Simulation summary

[rev-vdW-DF2//r2SCAN+rVV10] bare TiN(100) slab, reaction [C2H5S]* + Ru(tmm)(CO)3 → [C2H5S]Ru(tmm)(CO)2* + CO (Ru(tmm)(CO)3 = tricarbonyl(trimethylenemethane)ruthenium) at a full inhibitor layer of diethyl disulfide (bound by Et2S2 → 2 C2H5S*; 2.8 per nm²), less one molecule per cell,, surface cell area 1.78 nm² (remark: not checked against measurements; other bonds change too): energy change of reaction from isolated reactants to adsorbed products = 0.36 eV, reaction energy to the fully separated products, referenced to the separated reactants = 0.37 eV
[r2SCAN+rVV10] bare Cu(110), reaction [C4H9S]* + HfCl4 → Cl* + [C4H9S]HfCl3 at a full inhibitor layer of butanethiol (bound by BuSH → C4H9S* + ½ H2; 5.6 per nm²), 1.08 nm² cell (remark: not checked against measurements): reaction energy to the fully separated products, referenced to the separated reactants = 0.94 eV
[rev-vdW-DF2//r2SCAN+rVV10] bare Ru(0001), reaction Ru(tmm)(CO)3 → Ru(tmm)(CO)2* + CO* (Ru(tmm)(CO)3 = tricarbonyl(trimethylenemethane)ruthenium) at a full inhibitor layer of diethyl disulfide (bound by Et2S2 → 2 C2H5S*; 2.5 per nm²), 1.57 nm² cell (remark: not checked against measurements; the inhibitors move aside, over an unknown barrier): energy change of reaction from isolated reactants to adsorbed products = -0.74 eV
[rev-vdW-DF2//r2SCAN+rVV10] pristine W(110), reaction [C3H4F3S]* + HfCl4 → Cl* + [C3H4F3S]HfCl3 at a full inhibitor layer of CF3C2H4SH (bound by CF3C2H4SH → C3H4SF3* + ½ H2; 6.1 per nm²), less one molecule per cell,, surface cell area 1.48 nm² (remark: not checked against measurements; the reference layer relaxed to a lower form): energy change of reaction from isolated reactants to adsorbed products = 0.44 eV, reaction energy to the fully separated products, referenced to the separated reactants = 1.21 eV
[rev-vdW-DF2//r2SCAN+rVV10] amorphous HfO2 with 6.7 OH per 100 Å² of surface, reaction O-H* + Hf(OiPr)4 → O-Hf(OiPr)3* + iPrOH (Hf(OiPr)4 = tetraisopropoxohafnium) at a full inhibitor layer of aniline (bound by aniline + OH* → C6H6N* + H2O; 4.2 per nm²), surface cell area 1.19 nm² (remark: not checked against measurements; a surface atom is drawn up, over an unknown barrier; one patch of a glass that a learned potential made): energy change of reaction from isolated reactants to adsorbed products = 0.15 eV, reaction energy to the fully separated products, referenced to the separated reactants = 0.67 eV
[HSE06-D3(BJ)//r2SCAN+rVV10] a-MoO3 with 4.1 OH/nm² (Mo native oxide model), reaction O-H* + Ru(EtCp)2 → O-Ru(EtCp)* + EtCpH (Ru(EtCp)2 = bis(ethylcyclopentadienyl)ruthenium) at a full inhibitor layer of pyridine (bound by pyridine → C5H4N* + H*; 2.0 per nm²), surface cell area 1.46 nm² (remark: not checked against measurements; a structure isn't fully relaxed; one patch of a glass that a learned potential made): energy change of reaction from isolated reactants to adsorbed products = 1.03 eV, reaction energy to the fully separated products, referenced to the separated reactants = 1.65 eV
[ωB97M-V//r2SCAN+rVV10] a-Si3N4 slab terminated by NH2 (4.3 nm⁻²) and NH (4.3 nm⁻²), reaction [C8H17O3P]H* + Hf(NMe2)4 → [C8H17O3P]Hf(NMe2)3* + HNMe2 (Hf(NMe2)4 = tetrakis(dimethylamido)hafnium) at a full inhibitor layer of octylphosphonic acid (bound by OctPO3H2 + NH2* → PC8H18O3* + NH3; 4.3 per nm²), less one molecule per cell,, surface cell area 1.16 nm² (remark: not checked against measurements; its edge-sharing tetrahedra may be unusually reactive; one patch of a glass that a learned potential made; the reference layer relaxed to a lower form; the slab has a lower form): energy change of reaction from isolated reactants to adsorbed products = -0.87 eV, reaction energy to the fully separated products, referenced to the separated reactants = -0.09 eV
[HSE06-D3(BJ)//r2SCAN+rVV10] dehydrated a-SiO2 (1.4 free OH nm⁻², strained and exposed Si), reaction O-H* + Hf(MeCp)2Me(OMe) → O-Hf(MeCp)2Me* + MeOH (Hf(MeCp)2Me(OMe) = methoxo(methyl)bis(methylcyclopentadienyl)hafnium), surface cell area 1.45 nm² (remark: not checked against measurements; one patch of a glass that a learned potential made; the gaseous product is hardly bound there; the slab has a lower form): energy change of reaction from isolated reactants to adsorbed products = -1.06 eV